Simulation summary

isolated Re⁰–Tl⁰ atom pair, lowest electronic state found, head-on collision, vs. center-of-mass energy; scalar-relativistic LDA (remark: not checked against measurements; lacks spin-orbit coupling, which matters here); minimum internuclear distance at a collision energy of 1 eV 2.098 Å; minimum internuclear distance at a collision energy of 3 eV 1.989 Å; minimum internuclear distance at a collision energy of 10 eV 1.792 Å; minimum internuclear distance at a collision energy of 30 eV 1.563 Å; minimum internuclear distance at a collision energy of 100 eV 1.278 Å
isolated Ta⁰–Hg⁰ atom pair, lowest electronic state found, head-on collision, vs. center-of-mass energy; scalar-relativistic PBE0 (remark: not checked against measurements); minimum internuclear distance at a collision energy of 300 eV 1.014 Å; minimum internuclear distance at a collision energy of 1000 eV 0.775 Å; minimum internuclear distance at a collision energy of 3000 eV 0.586 Å
isolated Lu⁰–Hg⁰ atom pair, lowest electronic state found, head-on collision, vs. center-of-mass energy; scalar-relativistic PBE0 (remark: not checked against measurements); minimum internuclear distance at a collision energy of 1 eV 2.355 Å; minimum internuclear distance at a collision energy of 3 eV 2.137 Å; minimum internuclear distance at a collision energy of 10 eV 1.840 Å; minimum internuclear distance at a collision energy of 30 eV 1.551 Å; minimum internuclear distance at a collision energy of 100 eV 1.252 Å; minimum internuclear distance at a collision energy of 300 eV 1.005 Å